Calculated properties

r2SCAN gives the (21-30) surface of ErPt2Al3 [P6/mmm] an E_surf of 1.75 J/m2. r²SCAN+U gives the (121) surface plane of CuBeAlO4 [Pnma] an E_surf of 1.57 J/m2. r2SCAN predicts that the (01-12) surface of BiSc2SbO6 [R3] (remark: may be polar) has an E_surf of 0.94 J/m2. r2SCAN predicts that the (110) surface plane of Zn2(NH2)F3 [C2] has an E_surf of 0.37 J/m2.